First-principles data

Task: estimate the SOGGA result for Ti2Ru4SnGe in P4/mmm (remark: doubtful: it includes the strain energy of another functional's geometry).
Answer: TiRu$_{2}$Ge–TiRu$_{2}$Sn mixing energy (Fm$\bar{3}$m endmembers as reference) 14.47 meV atom⁻¹